According to HSE06, HfZn2SiO6 in No. 146 has a formation energy referenced to the R3c phases of ZnHfO3 and ZnSiO3 of -5.473 meV per atom.